The (010) surface of uranium cobalt germanide UCoGe in #62 (8.7 Å slab) was studied in BEEF-vdW, where its total magnetic moment per atom equals 0.45 μB per atom.
The (110) surface of intermetallic Y₄AgIn in #123 (5.0 Å slab) was studied in PET-OMat-S (machine-learned potential), where its surface energy equals 0.81 J/m².
Sr substituting for Ca in CaAu2Al in R-3m (1 in 8) was studied in HSE06, where its DOS near EF (about ±0.4 eV) equals 0.373 states/eV per atom.
The (0001) surface of intermetallic Pt₃Pd in #194 (7.0 Å slab) was studied in PBEsol, where its DOS near EF (about ±0.2 eV) equals 1.995 states/eV per atom.
The (112̄0) surface of intermetallic Ti₃WRu₄ in #166 (6.5 Å slab) was studied in r2SCAN, where its surface energy equals 2.50 J/m².
The Si_P defect (next to 2 Al and 2 B) in Al₃BP₃As in #25 (substitution level 1/12) was studied in HISS, where its theoretical widest DOS gap near the Fermi level EF equals 0.918 eV, its theoretical electronic gap between occupied and empty levels equals 0.918 eV, its total magnetic moment per cell equals 1 μ_B and its highest spin magnetic moment among all atomic sites equals 0.202 μ_B.
LiFeHf2O6 in R3 was studied in MACE-MPA-0 (machine-learned potential), where its incompressibility equals 125 GPa.
Within r2SCAN, Hg substituting for Zn in Zr3Pt2PdZn3 in P31m (1 in 9) is found to have a unit-cell edge length a of 7.255 Å, a lattice constant c of 3.459 Å, an average nearest-neighbor distance at the 4-coordinate dopant site of 2.789 Å and a lattice volume change on a per-atom basis of 0.944 %.
The (010) surface of manganese cobalt silicide Mn₂Co₃Si in #65 (17.9 Å slab) was studied in HSE06 (remark: doubtful: it includes the strain energy of another functional's geometry), where its surface energy equals 1.88 J/m².
A neutral Pd-on-Mg antisite in MgTi2Pd4Zn in R-3m (32-atom cell) was studied in r²SCAN+SOC, where its DOS near EF (about ±0.4 eV) equals 0.789 states/eV per atom.
The (010) surface of Sc2AgGa2 in C2/m (6.3 Å film) was studied in r²SCAN+SOC, where its DOS near EF (about ±0.2 eV) equals 0.909 states/eV per atom.
Within N12, the Vac_N⁰ defect in Zn₂AcPN₄ in #121 (simulation box of 32 atoms) (remark: doubtful: the moment doesn't fit the electron count, so bands are partly filled on this k-mesh) is found to have a total magnetic moment per cell of 0.702 μ_B and a highest spin magnetic moment among all atomic sites of 0.053 μ_B.
Within r2SCAN, the (110) surface of rock-salt BiPu (6.7 Å slab) (remark: not the ground state; doubtful: the cell isn't fully relaxed) is found to have a surface energy of 0.90 J/m².
Within HSE06+D3(BJ), TaSn2S3Se3 in Cm (remark: doubtful: it includes the strain energy of another functional's geometry) is found to have an E_form of -0.63 eV/atom.
The (001) surface of intermetallic HfTiCu in #129 (10.6 Å slab) was studied in optB88-vdW (remark: doubtful: it includes the strain energy of another functional's geometry), where its surface energy equals 2.64 J/m².
The F_O defect (3-fold site) in AlLiSi₂O₆ in #21 (substitution level 1/18) was studied in PBEsol+D3(BJ) (remark: doubtful: it includes the strain energy of another functional's geometry), where its ΔE_sub equals 3.36 eV.
The Vac_Rb⁰ defect in rubidium rhodium fluoride Rb₂RhF₆ in #164 (simulation box of 27 atoms) was studied in vdW-DF2, where its total magnetic moment per cell equals 4 μ_B and its highest spin magnetic moment among all atomic sites equals 0.864 μ_B.
Within HSE06, the Hf_Zr defect (site 1 of 3) in zirconium niobium carbide Zr₆NbC₇ in #166 (substitution level 1/18) is found to have a ΔE_sub of -0.10 eV.
A neutral Mg vacancy (site 2 of 2) in Mg2Zn3SSe4 in R3m (40-atom cell, from the pure elements) was studied in r²SCAN+D3(BJ), where its ΔEf equals 5.30 eV.
Within vdW-DF2, As₇P in #1 is found to have a volume of 27.4 Å³/atom.
A neutral O interstitial in Pt5In2 in Cccm (28-atom cell) was studied in HSE06, where its DOS near EF (about ±0.4 eV) equals 0.369 states/eV per atom.
Within LDA, a neutral In-on-Na antisite in KNaIn2I4 in P2/m (32-atom cell, from the pure elements) is found to have a ΔEf of 1.71 eV.
Within optB88-vdW, the (110) surface of RhAuGa3 in C2/m (8.7 Å film) is found to have a DOS near EF (about ±0.2 eV) of 0.363 states/eV per atom.
The Hg_In defect in AlInB₄N₆ in #156 (substitution level 1/4) was studied in HSE06, where its theoretical widest DOS gap near the Fermi level EF equals 0.738 eV and its theoretical electronic gap between occupied and empty levels equals 0.000 eV.
intermetallic LiNbOsSn in #216 was studied in HSE06 (remark: doubtful: it includes the strain energy of another functional's geometry), where its E_form equals -0.43 eV/atom.
Within HSE06, the (010) surface of Sc₂SbBi in #57 (3.6 Å slab) is found to have a theoretical lowest direct bandgap of 1.002 eV.
intermetallic CoCu₄Al₅ in #12 was studied in LDA (remark: doubtful: it includes the strain energy of another functional's geometry), where its E_form equals -0.29 eV/atom.
The (001) surface of intermetallic Ta₈Pt in #69 (6.8 Å slab) was studied in PBEsol, where its surface energy equals 3.05 J/m².
In substituting for Zn (site 4 of 7) in CdZn7S8 in Pm (1 in 14) was studied in SevenNet-0 (machine-learned potential), where its ΔE_sub equals 0.79 eV.
Within r²SCAN+rVV10, Ni substituting for Pd in L12 Pd3Sn in Pm-3m (1 in 24) is found to have a ΔE_sub of 0.75 eV.
Within r²SCAN+SOC, the Vac_Mo⁰ defect (site 2 of 2) in intermetallic MgMo₄Ir₅ in #123 (simulation box of 40 atoms) is found to have a DOS near EF (about ±0.4 eV) of 0.681 states/eV per atom.
Within LDA, the (101̄0) surface of lithium iridium fluoride LiIrF₆ in #148 (4.5 Å slab) is found to have a work function φ of 7.79 eV.